Computed values

Task: estimate the r²SCAN+rVV10 result for the reaction Al-O + HF → Al-F + H-O of one molecule with one Al-O bond in HfAl2O5 with an amorphous structure (a single typical 1.82 Å bond between the attacked Al (bound to 5 O) and the leaving O (bound to 3 Al, angles to the bond 98° and 132°)) (remark: a learned potential made the glass; other bonds change too; the molecule splits at another bond first; the attacked bond doesn't fully break).
Answer: ΔE_ZPE for the reaction (starting from the free gas and the empty glass) 0.14 eV

Task: estimate the LDA result for antipolar orthorhombic (Pbca) Hf0.5Zr0.5O2 with Mg on 3.12% of the cation sites and compensating vacancies on 1.56% of the O sites (clamped to the polar phase's (111) plane at -3% biaxial strain, in its own lowest orientation, one quasi-random Zr16Hf15MgO63 cell) (remark: not checked against measurements).
Answer: computed electronic band gap (counting any defect levels) 3.86 eV

Task: estimate the transition-state theory on r²SCAN+rVV10 result for the reaction O-H* + Mo(C6H6)2 → O-Mo(C6H6)(C6H6·H)* on OH-covered Cu2O(100) (5.6 bridging OH per nm²), a model for native Cu oxide (10 Pa gas pressure, 1.43 nm² cell) (remark: this method missed its lab check on sticking probabilities; a lower path may exist; a structure isn't fully relaxed; the product can fall back, so it assumes a further step that takes 1 s; with estimated vibrations).
Answer: log10(net TOF / s⁻¹) at 150 °C, without competing reactions -10.6, log10(net TOF / s⁻¹) at 250 °C, without competing reactions -11.0, log10(net TOF / s⁻¹) at 350 °C, without competing reactions -11.1 and log10(net TOF / s⁻¹) at 450 °C, without competing reactions -11.3

Q: What does r²SCAN+rVV10 give for AlMe2Cl adsorbed on bare monoclinic ZrO2(-111) (intact molecule, surface coverage 0.75 nm^-2) (remark: not checked against measurements)?
A: The adsorption energy relative to half a free dimethylaluminum chloride molecule, [AlMe2Cl]2 is -2.12 eV.

Task: estimate the B2GP-PLYP-D3(BJ)//ωB97X-D3(BJ) result for gaseous SiFCl2Br (name: bromodichlorofluorosilane) (remark: not checked against measurements).
Answer: adiabatic electron affinity (EA_a) 0.77 eV and E(neutral) − E(anion) at the anion's equilibrium geometry 2.79 eV

Q: What does r2SCAN give for N on O's site in amorphous In-Ga-Zn oxide (In:Ga:Zn = 2:3:1) (at an O site originally bonded to Ga at 1.91 Å, Zn at 1.95 Å, Zn at 1.98 Å, In at 2.20 Å) (remark: a learned potential made the glass; not checked against measurements, and a related check on crystals missed; a single hole may be bound too weakly; one site in one model)?
A: The (0/1-) level's depth below the conduction band minimum is 0.89 eV and the (0/1-) level relative to the valence band maximum is 0.71 eV.

Task: estimate the r²SCAN+SOC + Boltzmann transport with a constant mean free path result for K3Au5Pb [Imma] (r2SCAN structure, axes a < c < b) (remark: not checked against measurements).
Answer: three-axis average of the transverse orbital MR at a field-mean free path product of 100 T nm 3.8 %, three-axis average of the transverse orbital MR at a field-mean free path product of 1000 T nm 100 %, orbital contribution to the longitudinal magnetoresistance at Bλ = 100 T nm, averaged over x, y and z 2.0 % and orbital contribution to the longitudinal magnetoresistance at Bλ = 1000 T nm, averaged over x, y and z 37 %

Q: What does optB88-vdW//rev-vdW-DF2 give for the reaction Rh(cod)(Cp)* → Rh(cod)* + (Cp)* on Rh(111) precovered with 10.2 H per nm² (1.57 nm² cell, cod: 1,5-cyclooctadiene) (remark: the same calculation in rev-vdW-DF2 missed its lab check on clean surfaces' barriers; any barrier to entering the layer is left out; the saddle is mainly another motion than the bond's breaking)?
A: The TS energy vs. gas-phase reactant is -0.64 eV.

Task: estimate the optB88-vdW//PBE0-D3(BJ) result for the gas-phase reaction Al(CH3)3 → Al(CH2)(CH3) + CH4 (remark: not checked against measurements).
Answer: ΔH_rxn at 298 K 242.2 kJ/mol

Task: estimate the PBEsol result for the band of the O-H stretch of OH bonded to Ga (3 modes per cell) on GaN(0001), with OH on three in four of the top Ga atoms and H2O on the rest (1.0 nm² cell) (remark: the slab has an unscreened polarization field).
Answer: harmonic band position averaged over modes with intensities as weights 3659 cm⁻¹

Task: estimate the ωB97M-V//ωB97X-D3(BJ) result for OH⁻ loss from PdO(OH)⁻ to form PdO in the gas phase (remark: not checked against measurements).
Answer: 0 K dissociation energy 3.53 eV

Task: estimate the LAK + Landauer transport result for the Σ3 (22-1)/(001)[1-10] asymmetric tilt grain boundary in fcc Cu (remark: the same calculation in r2SCAN missed its lab check).
Answer: resistance–area product (RA) 0.128 fΩ m², average electron reflection coefficient, incident from the (22-1) grain 13.9 %, average electron reflection coefficient, incident from the (001) grain 11.2 % and Landauer conductance divided by cross-sectional area 0.9803 ×10¹⁵ S/m²

Task: estimate the PBE0-D3(BJ)//ωB97X-D3(BJ) result for gaseous CuCl(CNMe) (name: chloro(methyl isocyanide)copper) (remark: not checked against measurements).
Answer: adiabatic electron affinity (EA_a) 0.59 eV and E(neutral) − E(anion) at the anion's equilibrium geometry 1.38 eV

Task: estimate the HSE06 (relaxed in HSE06) result for nitrogen substituting for oxygen in amorphous indium gallium oxide with In:Ga = 1:2 (O site, pre-defect bonds 1.94/1.97 Å to Ga and 2.19 Å to In, E_F = E_C, vs. ½N2 and ½O2) (remark: a learned potential made the glass; not checked against measurements, and a related check on crystals missed; one site in one model).
Answer: E_f (q = +1) 5.94 eV, E_f (q = 0) 4.75 eV and E_f (q = -1) 3.93 eV

Task: estimate the r²SCAN+rVV10 result for the reaction SiH4(g) → SiH3* + H* (dissociative adsorption; SiH3 goes to the Sn atom and H to the Ge atom) at neighbouring atoms of two dimers in one row (bare Ge and bare Sn) on clean Ge(001)-2×1 (2.56 nm² cell) (remark: not checked against measurements).
Answer: pre-reaction adsorption energy, negative when bound -0.36 eV and E(product) − E(separated reactants) -0.95 eV

Q: What does r²SCAN+rVV10 give for the band of the Si-O stretch of OH bonded to Si (mixed with the motion of the slab's own bonds; the lower in wavenumber of 2 such; one mode per cell) at the reacting site after the step O-H* + SiMe2(NMe2)2 → O-SiMe(NMe2)2* + CH4 on α-cristobalite SiO2(101) with a single-silanol density of 4.9 nm⁻² (A_cell = 1.6 nm²) (remark: the product may have lower forms)?
A: The mean bond distance of the stretching bonds is 1.632 Å, the Cartesian force constant of the bonded pair projected onto the bond axis is 25.6 eV/Å² and the share of the assigned vibration in the band is 78 %.

Q: What does harmonic transition-state theory on optB88-vdW//rev-vdW-DF2 give for the reaction Hf(N(CH3)2)2(NH3)* → Hf(N(CH3)2)(NH3)* + N(CH3)2* on Hf/N-terminated HfN(100) (remark: the same calculation in rev-vdW-DF2 missed its lab check on barriers; the program warned about an electronic state)?
A: The log10 k_fwd (s⁻¹) at 200 °C is -1.4, the log10 k_fwd (s⁻¹) at 300 °C is 1.2 and the log10 k_fwd (s⁻¹) at 400 °C is 2.9.

Q: What does DD-PBE0 on HSE06 geometries give for Al(N) in wurtzite AlN [P6_3mc] (q = +1, S = 3/2, approximately C_3v symmetry) (remark: such values missed their lab check; not corrected for spin contamination; values under 150 MHz may be the supercell's)?
A: The spin-spin contribution to the zero-field splitting D is -124 MHz and the absolute value of the rhombic ZFS parameter E (spin-spin part) is 0.00 MHz.

Task: estimate the ωB97M-V/SMD//B3LYP-D4 with no outer waters result for the complexation equilibrium [Ni(H2O)6]²⁺ + NO2⁻ ⇌ [Ni(NO2)(H2O)4]⁺ + 2 H2O in water (ligand, in any protonation state: nitrite) (remark: this method missed its lab check; the method's mean absolute error on like measurements is 8.1 log units).
Answer: base-10 logarithm of the binding constant K at 25 °C 4.9 and standard-state reaction Gibbs free energy (25 °C) -28.0 kJ/mol

Task: estimate the r²SCAN+rVV10//rev-vdW-DF2 result for SiCl3_ads → SiCl2_ads + Cl_ads on silicon-terminated Mo3Si(110) (remark: the same calculation in rev-vdW-DF2 missed its lab check).
Answer: activation barrier relative to the adsorbed reactant 0.42 eV

Q: What does HSE06 + Boltzmann transport with a constant mean free path give for NaTl [P63/mmc] (r2SCAN structure) (remark: not checked against measurements)?
A: The three-axis average of the transverse orbital MR at a field-mean free path product of 100 T nm is 3.5 %, the three-axis average of the transverse orbital MR at a field-mean free path product of 1000 T nm is 98 %, the orbital contribution to the longitudinal magnetoresistance at Bλ = 100 T nm, averaged over x, y and z is 0.72 % and the orbital contribution to the longitudinal magnetoresistance at Bλ = 1000 T nm, averaged over x, y and z is 7.8 %.

Q: What does ωB97X-D3(BJ) give for gaseous Pd(PF3)2⁺ (doublet, cation of: bis(trifluorophosphine)palladium)?
A: The energy of zero-point vibrations is 0.591 eV.

Task: estimate the r²SCAN+rVV10 result for the ligand transfer F* + BCl3 → Cl* + BFCl2, which hands Cl to a top Sn atom (originally bonded to 6 F) on (001) facet of SnF4 (A = 1.65 nm² per surface cell) (remark: not checked against measurements).
Answer: binding energy of the reactant on the surface before reaction (negative if bound) -0.31 eV, overall reaction energy, separated reactants to separated products -0.90 eV, ΔE_rxn (separated reactants → adsorbed products, before desorption) -1.25 eV and ΔE_des of the gaseous product 0.35 eV

Q: What does LDA give for a 4-layer WSe2 system with the bottom-to-top layer order AbA, CaC, AbA, BcB (stacking listed bottom to top, anions in uppercase) (remark: not checked against measurements)?
A: The E_VBM − E_vac (top side) is -5.160 eV and the conduction band minimum relative to the top vacuum level is -4.145 eV.